Formula; System; Theory; Remark; Electric quadrupole coupling constant C_Q of the O-17 nucleus [MHz]
amorphous InGaZnO₄ quenched at 3 K/ps; "O atom (bonded to 2 Ga and 1 Zn; 2.70 Å from the defect) at interstitial H (charge -1; as H on metal; nearest metals Ga at 1.6 Å, Zn at 2.0 Å, Zn at 2.4 Å, Ga at 3.1 Å and Zn at 3.1 Å)"; LAK on r2SCAN geometries; "such values missed their lab check; a learned potential made the glass; usually not the lowest form at this charge"; 4.57